Calculated properties

orthorhombic LaCuNiGe2 (Cmme), Si atom occupying a Ge lattice site (5-fold site), site fraction 1/12
functional: r²SCAN
substitution energy: -0.01 eV

trigonal Ag2Cu (P3m1), Au atom occupying an Ag lattice site (site 6 of 6), site fraction 1/24
functional: PBEsol
substitution energy: -0.25 eV

monoclinic La3Co7Ga2 (C2/m), Si atom occupying a Ga lattice site, site fraction 1/6
functional: PBEsol
substitution energy: -0.86 eV

β-InSe (P63/mmc), Sc substituting for In, 1 in 16
functional: MS0
remark: doubtful: it includes the strain energy of another functional's geometry
substitution energy: -1.40 eV

trigonal Hf3ZrN2 (P-3m1), W atom occupying a Zr lattice site, site fraction 1/6
functional: r2SCAN+SOC
remark: doubtful: it includes the strain energy of another functional's geometry
substitution energy: 1.74 eV

C15 NbCr2 (Fd-3m), vanadium atom occupying a Cr lattice site, site fraction 1/16
functional: vdW-DF-cx
remark: doubtful: it includes the strain energy of another functional's geometry
substitution energy: -0.22 eV

tetragonal Cs2MgCdP2 (P-4m2), In atom occupying a Cd lattice site, site fraction 1/8
functional: PET-OMat-S (machine-learned potential)
substitution energy: -0.04 eV

Y2FeIr4P3 (P-4m2), Cr substituting for Fe, 1 in 4
functional: SevenNet-l3i5 (machine-learned potential)
substitution energy: -0.01 eV

Nb3Rh (Pm-3n), Ni substituting for Rh, 1 in 8
functional: HSE06
substitution energy: 1.52 eV

Mg2Cd4Se3Te3 (Cm), In substituting for Mg (next to 3 Se and 1 Te), 1 in 6
functional: r2SCAN+D3(BJ)
remark: doubtful: it includes the strain energy of another functional's geometry
substitution energy: 2.17 eV

tetragonal YIr2GaSi (P4/nmm), Sc atom occupying an Y lattice site, site fraction 1/8
functional: r²SCAN
substitution energy: 0.40 eV

fcc Au, substitutional As impurity, site fraction 1/27
functional: HSE06
substitution energy: 0.60 eV

monoclinic Ba3Pt7B2 (C2/m), Ga atom occupying a B lattice site, site fraction 1/6
functional: vdW-DF2
remark: doubtful: it includes the strain energy of another functional's geometry
substitution energy: 0.03 eV

hexagonal Ti2ZnN (P6_3/mmc), Ta atom occupying a Ti lattice site, site fraction 1/16
functional: SevenNet-l3i5 (machine-learned potential)
substitution energy: 0.98 eV

β-GaN, Cu atom occupying a Ga lattice site, site fraction 1/16
functional: r²SCAN
substitution energy: 4.29 eV

tetragonal Cd6S5Se (P-4m2), Zn atom occupying a Cd lattice site (site 1 of 3), site fraction 1/12
functional: PBEsol
substitution energy: -0.29 eV